Calculated properties

| compound | space group | method | formation energy per atom [eV per atom] | measured |
|---|---|---|---|---|
| rhombohedral MgNiO2 | R-3m | r²SCANh | -2.2 | - |
| tetragonal LiTiNbO5 | I4/m | r2SCAN | -2.9 | - |
| gamma′-GaSe | R-3m | HSE06 | -0.7 | GaSe (phase not stated): formation enthalpy -38 kcal/mol, or -0.824 eV/atom (298 K) |
| rhombohedral Ca2Cd9Zn8 | R-3m | r2SCAN | -0.1 | - |
| monoclinic TiNbVO6 | Cm | r2SCAN | -3.0 | - |
| trigonal La2WO6 | P31c | r²SCANh | -3.2 | La2WO6 (phase not stated): formation enthalpy -2807 kJ/mol |
| TiNb3Te3I5 | Cm | r²SCAN+rVV10 | -0.7 | - |
| rhombohedral Be3V2O8 (beryllium orthovanadate) | R3 | r2SCAN | -2.7 | - |
| orthorhombic LiSi2P3 | Cmc2_1 | HSE06 | -0.4 | - |
| Zn2Ge2As3P | C2 | HSE06 | -0.2 | - |
| Be4PoTe3 | R3m | r²SCAN+rVV10 | -0.4 | - |
| hexagonal AlTi4Si2N8 | P6_3mc | r2SCAN | -1.6 | - |